Compound & Space group & Case & Functional & Remark & Result \\
\hline
TaNbNiAl$_5$ & Pmm2, #25 & - & DFT-LDA & doubtful: it includes the strain energy of another functional's geometry & formation energy -0.32 eV/atom \\
In$_6$AlP$_5$Sb$_2$ & R3m, #160 & +1.2% biaxial strain in the (0001) plane & r²SCAN & - & lattice constant a 4.305 Å; lattice constant c 73.12 Å; density 4.731 g/cm³; mean distance to the nearest neighbour 2.583 Å; shortest distance from Sb to its first shell of neighbours 2.656 Å; longest distance from Sb to its first shell of neighbours 2.825 Å \\
Hg3S2Se & I-4m2 & - & Stillinger-Weber (force field) & - & energy relative to the P-4m2 order with 22% unlike pairs -0.183 meV/atom \\
C$_6$H$_4$N$_2$O$_4$ & P2$_1$/c, #14 & at 3 GPa & SCAN+rVV10 & - & electron effective mass 2.18 m_e \\